Simulation summary

crystal	space group	system	functional	remark	result	measured
BC2Mo2Sc2	P1, No. 1	-	OFR2	doubtful: it includes the strain energy of another functional's geometry	excess enthalpy over a mechanical mixture of C2/m Sc2Mo2C3 and C2/m Sc2Mo2B3 20.39 meV per atom	-
ScPd2Cu	-	(100) film, about 10 Å thick ({110} on the underlying tetragonal axes), with Mn for the outermost Cu	DFT-PBEsol	-	work function 4.08 eV	-
orthorhombic magnesium germanium nitride	-	vanadium-for-Ge substitution, 1 out of 8	SevenNet-l3i5 (machine-learned potential)	-	energy of substitution -0.72 eV	-
CdS2Se2Zn3	Pm, No. 6	neutral missing Se atom (next to 4 Zn), 32-atom supercell, elemental reference states	r2SCAN+D3(BJ)-ATM	-	defect formation enthalpy ΔH_f 3.97 eV	-
S7SeSn2Zr2	Pm, No. 6	-	PET-MAD-S 1.6+D3(BJ) (machine-learned potential)	-	frequency of the lowest Γ-point optical mode (negative values denote imaginary frequencies) 56.34 cm⁻¹	-
AlN2SiTi4 (11-20) surface	P-6m2, No. 187	film 4.4 angstroms in thickness	DFT-r2SCAN	-	work function 3.42 eV	-
Ti5CuAl4	P4/mmm	neutral Cu-on-Ti antisite (site 2 of 3), 40-atom cell	r2SCAN+rVV10	-	N(E) within ~0.4 eV of E_F 0.795 states/eV per atom	-
As2CoLaNi (1 0 0) surface	I-4m2, No. 119	film 6.1 angstroms in thickness	DFT-PBEsol	-	N(E) within ~0.2 eV of E_F 0.816 states/eV per atom; highest spin moment of any atom 0.000 Bohr magnetons	-
aluminum niobate	C2/c, No. 15	neutral missing Nb atom, 24-atom supercell, elemental reference states	MS1	doubtful: it includes the strain energy of another functional's geometry	defect formation enthalpy ΔH_f 15.15 eV	-
Au2Cu8Ge	-	thin film exposing the (100) face, thickness t ≈ 13 Å (ordered-cell indices)	DFT-PBEsol	-	computed band gap 0.00 eV	-
tungsten trioxide	P-42_1m, No. 113	-	DD-RSH-CAM	-	computed widest band gap in the vicinity of the Fermi level 3.306 eV; computed highest occupied to lowest unoccupied eigenvalue gap 3.306 eV	WO3 (P21/c): band gap = 2.6 eV
As2Mg2Y	-	thin film exposing the (11-20) face, ~11 Å thick, indexed on the ordered crystal's axes, outermost Mg replaced by In	DFT-HSE06	-	N(E) within ~0.2 eV of E_F 0.264 states/eV per atom	-